Computed values

Crystal & Symmetry & System & Functional & Remark & Result \\
\hline
indium scandium fluoride InSc2F9 & Cmmm & - & GGA-PBEsol & - & formation energy from the elements -3.48 eV per atom \\
Ga3P2Sb & P3m1 & (0001) biaxial strain, ε = -3% & PET-OMAD-S (machine-learned potential) & - & energy relative to the unstrained structure 19.07 meV atom⁻¹; direction-averaged in-plane stress σ_ip (positive for tension) -4.630 GPa \\
TiZrCaSrO6 & F-43m & - & PW91 & - & calculated min. direct gap 2.445 eV \\
pyrite-type CdS2 & Pa-3 & +1% uniaxial strain along [111] & HSE06@PBE & - & calculated band-gap energy 2.10 eV \\
LiKHI & P4mm & (100) biaxial strain, ε = +3% & HSE06@PBE & - & calculated band-gap energy 4.50 eV \\
lithium potassium fluoride LiKF2 & P4/mmm & at the lattice parameters of LiAgF2 & PBEsol+U & - & calculated min. direct gap 6.051 eV \\
lead hafnium titanium oxide Pb2HfTiO6 & Amm2 & - & GGA-PBE & doubtful: it includes the strain energy of another functional's geometry & formation energy from the elements -2.38 eV per atom \\
rubidium silver oxide RbAgO & I4/mmm & - & WC & - & electron effective mass m* 0.52 m_e \\